First-principles data

S2Sc4Se (space group R-3m) was studied in mBEEF (remark: doubtful: it includes the strain energy of another functional's geometry), where its formation energy per atom equals -1.61 eV/atom.

Hg2MgS3 (space group Cc) was studied in DFT-HSE06, where its formation energy per atom equals -0.69 eV/atom.

Within DFT-r2SCAN, C3HfNbTa2 (space group R3m) is found to have a formation energy per atom of -0.69 eV/atom.

Within DFT-PBEsol, InLa3Mg2 (space group Cmmm) is found to have a formation energy per atom of -0.25 eV/atom.

Au2Hg2Y2Zn (space group P-1) (P-1 order with 75% unlike pairs) was studied in DFT-r2SCAN, where its formation energy per atom equals -0.61 eV/atom.

Al4MnPd2 (space group R-3m) was studied in r2SCAN+rVV10 (remark: doubtful), where its formation energy per atom equals -0.64 eV/atom.

Within GAM, Ga6MgZr (space group C2/m) (C2/m order) (remark: doubtful: it includes the strain energy of another functional's geometry) is found to have a formation energy per atom of -0.41 eV/atom.

Within PET-OMAD-S (machine-learned potential), Nb8Al (space group I4/mmm) is found to have a formation energy per atom of -0.03 eV/atom.